Computed values

| formula | space group | system | theory | remark | result |
|---|---|---|---|---|---|
| PtV₇ | #139 | (100) surface plane, 6.3 Å film | DFT (PBEsol) | - | WF 4.79 eV |
| Li3VOF5 | P1 | Cr substituting for V, 1 in 4 | DFT (PBEsol) | - | total spin moment per cell 5 μ_B; largest on-site spin moment 1.681 μ_B |
| Al₃CuNiPdZrHf₂ | #6 | - | HSE06 hybrid DFT | - | ΔHf -0.66 eV per atom |
| V₂Zr₂HfN₅ | #166 | neutral Vac(N) center (next to 6 Zr), 40-atom cell, from the pure elements | r2SCAN meta-GGA | doubtful | formation energy E_f 1.84 eV |